DFT results

rev-vdW-DF2 gives trigonal Ti₃S₂Se₄ (P3m1) a volume of 20.6 Å³/atom. rMS-RPBEl predicts that tetragonal SrZn₆ (P4/mmm) has a density of states within about 0.2 eV of the Fermi level of 0.500 states/eV per atom. PBEsol predicts that TaPtSi (Pnma) (+1.5% biaxial strain in the (001) plane) has a calculated band gap of 0.00 eV. LDA predicts that tetragonal Mg₃Cd₂ZnS₆ (P4̄m2) has a hole mass (harmonic mean over directions) of 0.507 m_e. HSE06+D3(BJ) predicts that orthorhombic GaAlNP (Pmn2₁) has an onset of strong absorption (10 per μm) of 3.128 eV, a reflectance at 589 nm of 24.13 %, a refractive index at 589 nm of 2.928, an extinction coefficient at 589 nm of 0.093, a refractive index at 193 nm of 2.819 and an extinction coefficient at 193 nm of 2.359. PBEsol+DMFT gives tetragonal Ba₂TaNbO₆ (P4/mmm) a largest lasting moment of a d shell in the paramagnet of 0.368 μB, a largest instantaneous moment of a d shell of 1.571 μB and a mass enhancement of the quasiparticles of 1.281. rVV10 predicts that monoclinic CI₃F₃Sn (C2/m) has a formation energy of -1.09 eV/atom. HSE06 predicts that monoclinic Sc₅SiSeS₃ (Cm) (-3.6% (010) biaxial strain, out-of-plane dimension fixed) has a density of states within about 0.2 eV of the Fermi level of 0.316 states/eV per atom, an energy relative to the unstrained cell of 42.77 meV/atom and a mean in-plane stress, positive in tension of -11.38 GPa. r2SCAN gives monoclinic MoNbAs₃ (C2/m) ((100)-plane biaxial strain: -0.8%) a volume of 18.3 Å³/atom. MACE-MPA-0 (machine-learned potential) gives YSc3AlN5 (Imm2) a lowest optical phonon at the zone centre (negative if imaginary) of -232.4 cm⁻¹. PET-OMat-S (machine-learned potential) gives monoclinic LaY₂Co₄Ga₂ (C2/m) (+1.5% strain applied along the [001] axis) a volume of 18.3 Å³/atom. PBEsol gives rhombohedral ordered Hg₀.₈Zn₀.₂Se (R3̄m) a formation energy of -0.15 eV/atom.